Compound; Space group; System; Functional; Remark; Heat of formation [eV atom⁻¹]; measured
monoclinic Ga2SSe2; Cc; -; PBEsol+D3(BJ); doubtful: it includes the strain energy of another functional's geometry; -0.60; -
trigonal Zn5MgSe4Te2; P31m; -; DFT-PBEsol; -; -0.65; -
orthorhombic In5Pd2Ba; Immm; -; DFT-PBEsol; -; -0.52; -
monoclinic MoMgPb2O6; C2/m; -; WC; doubtful: it includes the strain energy of another functional's geometry; -1.92; -
GaB4NP4; R3m; -; DFT-HSE06; -; -0.09; -
Ag2HgSiSeTe3; Cm; Cm order with 50% unlike pairs; DFT-PBEsol; -; -0.04; -
trigonal Ti2VS2Se4; P3m1; -; DFT (LDA); doubtful: it includes the strain energy of another functional's geometry; -1.02; -
orthorhombic InWO4; Cmmm; -; DFT-r2SCAN; -; -2.01; -
trigonal Ge6O; P-31m; -; DFT-PBEsol; -; 0.12; -
monoclinic ordered Ga0.125Al0.875Sb0.25As0.75; Pm; -; DFT-r2SCAN; -; -0.50; -
tetragonal Ni4Ta3; I4/mmm; -; BEEF-vdW; -; -0.28; -
orthorhombic C3H5As3O8; Cmc21; -; SevenNet-l3i5+D3(BJ) (machine-learned potential); -; -0.55; -
orthorhombic TiY2N3; Cmmm; -; DFT-r2SCAN; -; -1.76; -
As2S3; Pnma; -; r2SCAN+D3(BJ); -; -0.18; As2S3 (α, orpiment, P21/c): formation enthalpy -85.8 kJ/mol (298.15 K)
Ti2CrRh; P4/mmm; -; RPA@r2SCAN; doubtful: it includes the strain energy of another functional's geometry; -0.46; -
tetragonal InLi2ICl2; I-42m; -; PET-MAD-S 1.6 (machine-learned potential); -; -1.52; -